Calculated properties

When extra O atom at an interstitial site near the amorphous Al2O3/amorphous SiO2 interface (distance to interface 2 = 5.5 Å, in a-Al2O3, CN(O) = 1 at q = +2, CN(Al) = 2 at q = -2) is calculated with hybrid DFT (HSE06) (remark: one site in one model; shallow levels aren't counted; includes a wider rearrangement of the stack; the defect moves or rebonds away from this site; its depth differs with its charge), the stable charge state at the a-Al2O3 VBM is 2 e and the stable charge state with the Fermi level at the conduction band minimum of a-Al2O3 is -2 e.